Crystal & Symmetry & Case & Functional & Remark & Result \\
\hline
4H-SiC & - & Si monovacancy paired with a S-for-C substitution, 4H polytype, charge +1, spin 3/2, on the hexagonal site of Si and the quasi-cubic site of C, about Cs symmetry, nucleus: C with 4 Si at 1.88 to 1.89 Å, 2.91 Å from the atom with the most spin, mean of 2 alike & r²SCAN on HSE06 geometries & a state with opposed spins is lower; the ground state is unsure & N↑ − N↓ in the atom's Voronoi cell 0.050 electrons \\
monoclinic HfO$_{2}$ & P2$_{1}$/c, no. 14 & Zr-for-Hf substitution paired with a Si-for-Hf substitution, charge +1, spin 1/2, about C1 symmetry, nucleus: Hf with 7 O at 2.05 to 2.23 Å, 2.18 Å from the atom with the most spin & HSE06 & - & N↑ − N↓ in the atom's Voronoi cell -0.005 electrons; N$_{d}$↑ − N$_{d}$↓ in the atom's PAW sphere -0.005 electrons \\